DFT results

LDA gives Ca2TeF2 (#164) (remark: doubtful) a harmonic mean of the directional hole effective masses of 0.546 m₀.

HSE06 predicts that Nb5Se4 (I4/m) (+2% biaxial strain in the (110) plane) has a N(E) within ~0.2 eV of E_F of 0.393 states/eV per atom.